Crystal & Space group & Case & Method & Remark & Net moment [μB/atom] & experiment \\
\hline
tetragonal MnCsP & P4/nmm & ↑↓↑↓ spin stacking of (110) planes & PBE & - & 0.00 & - \\
monoclinic Co2Fe2Bi2O9 & P21/c & - & r2SCAN & - & 0.00 & - \\
tetragonal CrCs2Cl4 & I4/mmm & (001) biaxial strain, ε = +2% & PBEsol & - & 0.57 & - \\
cubic MnLiK2F6 & Fm-3m & - & PBEsol & - & 0.40 & - \\
cubic SnNiRhMn & F-43m & pressure: 10 GPa & PBEsol & - & 1.03 & SnNiRhMn (L2_1 Heusler, Fm-3m) at ambient pressure: saturation moment per atom = 1.01 μB \\
monoclinic V2CoO3F6 & C2 & - & PBE+U & - & 0.42 & - \\
Sr2HfMnO6 & P4/mmm & started as P4/mmm & AM05 & not the ground state & 0.30 & - \\
tetragonal FeKRb2F5 & P4/mbm & - & r2SCAN & - & 0.45 & - \\
orthorhombic FeZrH2 & Cmcm & - & r2SCAN & - & 0.00 & - \\
FeCo3 & P4/mmm & +1% biaxial strain in the (100) plane & AM05 & - & 1.89 & - \\
cubic AlNiCoIr & F-43m & - & r2SCAN & - & 0.67 & - \\
Fe3Si & Pm-3m & - & WC & - & 1.49 & Fe3Si (D0_3, Fm-3m): saturation moment per atom = 1.27 μB (6.5 K, bulk, prepared at 800 C) \\